Calculated properties

According to DFT (r2SCAN), ilmenite-type ZnGeO3 (space group R-3) has a theoretical derivative of the energy gap with respect to ln V of -8.00 eV, a dE_g/dP of 41.9 meV per GPa and a theoretical volume deformation potential of the minimum direct band gap of -8.10 eV.
According to r2SCAN+rVV10, a (102) slab of Zn<sub>2</sub>GeSiP<sub>4</sub> (space group I-4) has a surface formation energy of 1.13 J/m^2.